Calculations on SrMg2N2 (P-3m1) (+1% biaxial strain in the (0001) plane) with r2SCAN0 yield a computed smallest direct gap of 3.994 eV, an energy relative to the unstrained cell of 1.958 meV/atom and a mean in-plane stress, positive in tension of 2.317 GPa.